Calculated properties

| formula | space group | case | method | remark | result |
|---|---|---|---|---|---|
| Mo2SSe2Te | P3m1 | Br incorporated on the Se sublattice (Br_{Se}) (site 1 of 2), 1 in 8 | PBE+D3(BJ) | - | ΔE_sub 0.7 eV |
| Cs4SnPb3Br12 | Im-3m | - | r2SCAN | - | calculated density 4.486 g/cc; mean nearest-neighbour (NN) spacing 3.189 angstrom; unit-cell parameter a 11.82 angstrom; mean bond length at the Pb site for 6-fold coordination 2.966 angstrom; mean bond length at the Sn site for 6-fold coordination 2.923 angstrom |
| TiMoN2 | P-6m2 | (11-20) surface, 5.2 Å film | r2SCAN | doubtful: it includes the strain energy of another functional's geometry | surface energy 1.6 J m⁻² |
| Co3Ge2S2 | R-3m | - | PBEsol | - | electronic DOS in a window of about ±0.4 eV centered on the Fermi energy 0.560 states/eV per atom; DOS spin polarization near EF 6.68 %; largest atomic spin magnetic moment 0.143 Bohr magnetons |
| boron monophosphide | P-6m2 | neutral vacant P site (Va_{P}) (site 1 of 2), 36-atom cell, P-rich | SevenNet-l3i5 (machine-learned potential) | doubtful: it includes the strain energy of another functional's geometry | formation enthalpy 6.1 eV |
| AgYTe2(100) surface | P-42_1m | 6.9 Å film | PBEsol | - | EA 4.1 eV |
| BiSbSTe2 | Cm | - | r²SCAN+rVV10 | - | hole conductivity effective mass (directional harmonic mean) 0.512 m_e |
| 3R-molybdenum(IV) sulfide | R3m | sheet, 3 layers | PET-MAD-S 1.6+D3(BJ) (machine-learned potential) | - | cleavage energy Ecl 0.5 J m⁻² |
| Ti2CaSrO6 | Fm-3m | - | LDA | - | V/N 11 Å3/atom |
| Ga2InP2As | Imm2 | (010) surface, 6.0 Å film | LDA | - | calculated band gap 0.0 eV |
| NiCoGeSi | Pmc2_1 | - | r2SCAN | - | electronic DOS in a window of about ±0.2 eV centered on the Fermi energy 0.301 states/eV per atom |
| NbTi5 | Cm | - | r2SCAN | - | electronic DOS in a window of about ±0.2 eV centered on the Fermi energy 1.115 states/eV per atom |